First-principles data

We ran PBEsol+DMFT at 600 K on Sr2MnRuO6 (space group I4/m) and found that its relative change in resistivity for a tenfold reduction in the assumed scattering rate is 4 % and its κel (DMFT, PM phase, T = 600 K) is 0.6 W/(m·K).
We ran r²SCAN+DMFT at 600 K on monoclinic Al2Ti7O15 (space group C2/m) and found that its relative change in resistivity for a tenfold reduction in the assumed scattering rate is 65 %.
When L21 Pd2MnAl is calculated with r²SCAN+DMFT at 600 K with a fixed double counting, the relative change in resistivity for a tenfold reduction in the assumed scattering rate is 33 %, the DMFT power factor in the paramagnetic state at 600 K is 12.8 μW/(cm K²) and the κel (DMFT, PM phase, T = 600 K) is 23.6 W/(m·K).
When monoclinic Fe8Al2Ge (space group C2/m) is calculated with r²SCAN+DMFT at 600 K with a fixed double counting, the relative change in resistivity for a tenfold reduction in the assumed scattering rate is 2 %, the DMFT power factor in the paramagnetic state at 600 K is 0.4 μW/(cm K²) and the κel (DMFT, PM phase, T = 600 K) is 9.3 W/(m·K).